[r2SCAN+rVV10] hydroxyl-covered wurtzite-type ZnO(0001) bearing 5.6 bridge-bonded OH groups per square nanometer, surface Zn atom (bonded to 3 O, and to Cl of the adsorbate; 1.3 Å below the adsorbate-free surface's top heavy atom) beside reacted SiHCl3 (split into Cl2HSi (on O) and Cl (on Zn)), coverage = 0.92/nm2 (remark: the slab has an unscreened polarization field; other products may be lower): shortest Zn–O bond = 1.96 Å, maximum bond distance r_max(Zn–O) = 1.98 Å, interatomic distance of the Zn-Cl bond (substrate to adsorbate) = 2.27 Å